Calculated properties

- CoPd2K2S4 (110) (space group Fmmm), 5.3 Å slab: HSE06 electron affinity χ 2.6 eV
- CsMnVCl6 (space group P312), (11-20) surface, 9.5 Å film: WC (remark: doubtful: it includes the strain energy of another functional's geometry) surface energy γ 0.2 J/m²
- MnTiO4 (100) (space group I-4m2), 5.6 Å slab: PBEsol+DMFT long-time d-shell moment in the paramagnet (maximum over sites) 2.899 μB, largest instantaneous d-shell moment m_inst 3.111 μB
- Sn6Pt5Mg4 (space group Cm), neutral magnesium-on-platinum antisite defect (MgPt) (site 4 of 5), simulation box of 45 atoms: HSE03 density of states within about 0.4 eV of the Fermi energy 0.339 states/eV per atom
- Ni8Nb (100) (space group I4/mmm), 3.7 Å slab: optB86b-vdW+SOC net magnetization 0.4 μB/atom
- Ni2PdSi4 (space group Cm): MACE-MPA-0 (machine-learned potential) V/N 14 Å³ per atom
- SrO3 (space group Aea2): PBEsol compression modulus 64 GPa
- CsKLiAlH6 (space group F-43m): PBEsol static dielectric constant 13
- SnSrF6 (001) (space group Fm-3m), 4.4 Å slab: PBEsol ionization potential 8.7 eV
- Al3CuAg4 (110) (space group P2/m), 9.8 Å slab: LDA density of states within about 0.2 eV of the Fermi energy 0.292 states/eV per atom
- TaZrHfS6 (space group P3m1), substitutional niobium on the tantalum site (NbTa), site fraction 1/4: HSE06 density of states within about 0.4 eV of the Fermi energy 0.219 states/eV per atom
- Pd2Au3CuSn6 (space group P-3m1), (10-10) surface, 3.6 Å film: PET-OMat-S (machine-learned potential) surface energy γ 0.6 J/m²
- Ag4Cu3Al (space group R3m): SevenNet-0 (machine-learned potential) single-crystal elastic constant C44 18.95 GPa, Voigt-Reuss-Hill Poisson ratio ν_VRH 0.401, isotropic aggregate V_P 3.816 km s⁻¹, transverse acoustic velocity v_T in polycrystalline form 1.549 km s⁻¹, Debye temperature Θ_D from the average sound velocity 209.0 K
- Ti2Pt2In (space group P4/mbm), (100) surface, 7.4 Å film: r2SCAN workfunction 4.2 eV
- NbIr4Al5 (space group P4/mmm), (110) surface, 6.3 Å film: HSE06 (remark: doubtful: it includes the strain energy of another functional's geometry) surface energy γ 2.3 J/m²
- Ni2CoMo3Si3 (100) (space group Imm2), 5.5 Å slab: HSE12 (remark: doubtful: it includes the strain energy of another functional's geometry) surface energy γ 2.1 J/m²
- CaSr9Si6 (space group C2/m): HSE12s density of states within about 0.4 eV of the Fermi energy 0.411 states/eV per atom
- RhMoTaTi (110) (space group F-43m), 4.4 Å slab: HSEsol+SOC density of states within about 0.2 eV of the Fermi energy 0.496 states/eV per atom
- Zn3Al (space group I4/mmm), Ge substituting for Al, 1 in 8: r2SCAN ΔE_sub 0.5 eV
- BaAgCuSb2 (space group P4/nmm), (100) surface, 9.4 Å film: HSE06 calculated E_gap 0.0 eV
- In6P2AsSb3 (space group Pm), substitutional tellurium on the antimony site (TeSb) (site 3 of 3), site fraction 1/6: SevenNet-l3i5 (machine-learned potential) ΔE_sub -0.3 eV
- TiNb2Ta3C6 (space group P1), neutral vacant niobium site (VNb) (site 1 of 2), 24-atom supercell, referenced to the pure elements: r2SCAN+SOC (remark: doubtful: it includes the strain energy of another functional's geometry) formation energy E_f 4.9 eV
- In3Rh2Ti3 (space group P-62m): r2SCAN density of states within about 0.4 eV of the Fermi energy 0.583 states/eV per atom
- NbTi2CN2 (110) (space group I4mm), 4.3 Å slab: PBEsol calculated E_gap 0.0 eV